Simulation summary

rutile VO2 (space group P42/mnm, no. 136); AM05; near-Fermi-level density of states (DOS, window half-width ≈ 0.2 eV): 0.538 states/eV per atom; DOS spin polarization near EF: 73.07 %; highest spin moment of any atom: 0.776 Bohr magnetons